the indium phosphide (110) [F-43m]/sodium yttrium sulfide (10-14) [R-3m] interface was studied in r2SCAN+rVV10, where its work of separation equals 0.599 J/m², its shortest distance across equals 2.70 Å and its interface dipole equals 0.954 eV.
Within r2SCAN+rVV10 with HSE06 band edges, an indium(101) coating on silica(100) (rutile structure) is found to have an electron barrier of 1.88 eV.
the trinickel phosphide (110) [I-4]/copper(111) [Fm-3m] interface was studied in r2SCAN+rVV10, where its work of separation equals 3.01 J/m², its shortest distance across equals 2.40 Å and its contact potential equals -0.0727 eV.
the carbon(0001) [P6_3/mmc]/aluminum tantalate (010) [Pbcn] interface was studied in r2SCAN+rVV10, where its shortest distance across equals 3.04 Å and its interface dipole equals -0.321 eV.
the ditantalum boride (001) [I4/mcm]/Ba3TiS5(001) [I4/mcm] interface was studied in r2SCAN+rVV10 (remark: this method failed a lab check: work of separation), where its work of separation equals 1.63 J/m².
Cs2HgO2(001) [I4/mmm] deposited on magnesium fluoride (100) [P4_2/mnm] was studied in r2SCAN+rVV10 with HSE06 band edges, where its valence offset (film less substrate) equals 8.00 eV and its conduction offset (film less substrate) equals 1.78 eV.
Within r2SCAN+rVV10 with HSE06 band edges, Fdd2 Au2O3(010) on C2/m SrBi2O4(100) is found to have a valence offset (film less substrate) of 0.660 eV and a conduction offset (film less substrate) of -0.373 eV.
I-4 ZnAl2Se4(100) on P41212 SiO2(001) was studied in r2SCAN+rVV10 with HSE06 band edges, where its valence offset (film less substrate) equals 3.39 eV and its conduction offset (film less substrate) equals -0.938 eV.
Er3Si5 in contact with silicon(100), with P segregation was studied in r2SCAN with HSE06 band edges (remark: this method failed a lab check: a barrier's change on adding atoms; 4f levels left out), where its electron barrier equals 0.201 eV and its hole barrier equals 0.918 eV.
bismuth telluride (0001) [R-3m] deposited on bismuth oxyiodide (001) [P4/nmm] was studied in r2SCAN+rVV10 with HSE06 band edges, where its valence offset (film less substrate) equals 1.40 eV and its conduction offset (film less substrate) equals -0.345 eV.
Within DFT (r2SCAN), Fe in the Pt matrix (T = 550 K) is found to have a free energy of segregation to grain boundaries of 0.061 eV, a segregation energy at the deepest site of -0.118 eV and a volume added per dissolved atom of -2.26 Å³.
Within r2SCAN+rVV10 with HSE06 band edges, PtCoO2(0001) [R-3m]/zirconia(210) [Pca2_1] (remark: this method failed a lab check: a barrier's change between two metals on one substrate) is found to have an electron barrier of 1.66 eV and a hole barrier of 3.84 eV.